Calculated properties

Formula & Symmetry & Method & Result \\
\hline
Y2Co2O7 & Fd-3m & r²SCAN & modulus of rigidity (G) 96 GPa; elastic modulus (E) 250 GPa \\
CaNi4Sn & F-43m & r²SCAN & calculated bandgap 0.00 eV \\
OsAsP & Pmn2_1 & the study of doping limits (r²SCAN, against HSE06's band edges) & E_F − E_V at the p-type doping limit -0.34 eV; n-type doping limit below the CBM -0.27 eV \\
B4As3S4 & P-3 & r²SCAN+rVV10 & V/N 18.0 Å³ per atom \\